MoPt2Ge3 (110) (Pmc2_1, no. 26), slab thickness = 10.1 Å; r²SCAN; work function: 4.8 eV
MgLaPd4In2 (11-20) (R-3m, no. 166), slab thickness = 11.3 Å; HSEsol; work function: 4.0 eV
Hf2TiC2 (100) (C2/m, no. 12), slab thickness = 9.5 Å; vdW-DF3-opt1; work function: 3.4 eV
Zr2Ti2N3 (001) (C2/m, no. 12), slab thickness = 10.2 Å; r²SCAN; work function: 3.6 eV
La2AsSe (110) (P4/mmm, no. 123), slab thickness = 15.2 Å; optB88-vdW; work function: 2.9 eV
ZrTi2Ni9 (R-3m), (0001) surface, 6.2 Å film; r2SCAN+SOC; work function: 4.9 eV
SnGeBi4Se8 (Cm), sheet, 1 layer; rev-vdW-DF2 (remark: doubtful); work function: 5.8 eV
L21 TaNi2Al (110), slab thickness = 12.6 Å; r2SCAN+rVV10; work function: 4.6 eV
Y2CoZn (110) (Fm-3m, no. 225), slab thickness = 12.0 Å; SCAN+rVV10; work function: 3.5 eV
Y2CoAl (110) (P4/mmm, no. 123), slab thickness = 7.2 Å; PBEsol; work function: 3.6 eV
NbV2C2 (11-20) (R-3m, no. 166), slab thickness = 10.5 Å; PBEsol; work function: 3.7 eV
CaYAuSn (110) (F-43m, no. 216), slab thickness = 10.3 Å; PBEsol; work function: 3.4 eV
La4YSn3 (101) (I4/mcm, no. 140), slab thickness = 5.6 Å; HSE06; work function: 3.0 eV
FeCoZn, (110)-oriented film, ≈10 Å thick, Co → Ir substitution at the outermost Co sites; PBEsol; work function: 5.0 eV
RhPdAs (100) (P4/nmm, no. 129), slab thickness = 9.6 Å; r²SCAN; work function: 4.8 eV
FeNi5Ga2 (100) (I4/mmm, no. 139), slab thickness = 5.5 Å; HSE06 (remark: doubtful); work function: 4.3 eV
GaSF (P3m1, no. 156), 2D slab, 4-layer; TASK (remark: doubtful); work function: 2.3 eV
Y2PdGa (Fm-3m), (110) surface, 9.9 Å film; HSE06; work function: 3.4 eV
Sr2CuO2ClBr (100) (I4mm, no. 107), slab thickness = 7.9 Å; HSE06; work function: 5.5 eV
Nb2V3Al (P63/mmc), (10-10) surface, 8.4 Å film; HSE06; work function: 3.9 eV
elemental lithium (Li), (0001)-oriented film, approximately 15 Å thick; AM05; work function: 2.7 eV
iridium monoboride (IrB), (11-20)-oriented film, ≈14 Å thick, Ir → Ni substitution at the outermost Ir sites; HSE06; work function: 5.4 eV
MnHgSe2 (11-20) (R-3m, no. 166), slab thickness = 6.7 Å; PBEsol; work function: 4.9 eV
Ca4AlSn3 (101) (I4/mcm, no. 140), slab thickness = 13.3 Å; r²SCAN; work function: 3.1 eV
NiBiTe (P3m1), (11-20) surface, 8.0 Å film; SG4; work function: 4.4 eV
Zr2CoGa (P21/m), (100) surface, 10.2 Å film; r²SCAN; work function: 3.7 eV
RhPt2Al4 (0001) (R-3m, no. 166), slab thickness = 13.7 Å; r2SCAN+SOC (remark: doubtful); work function: 4.3 eV
Hf2PtGe2 (010) (C2/m, no. 12), slab thickness = 4.0 Å; HSE06; work function: 4.3 eV
ZrCoSi (010) (P2_1/m, no. 11), slab thickness = 3.8 Å; LDA; work function: 3.5 eV
Hf2CoSi2 (C2/m), (010) surface, 5.8 Å film; PBEsol; work function: 4.3 eV
Mg4LaIr2 (100) (P4_2/mnm, no. 136), slab thickness = 8.4 Å; vdW-DF; work function: 3.2 eV
NbNiGe (100) (Pnma, no. 62), slab thickness = 9.4 Å; LDA; work function: 4.8 eV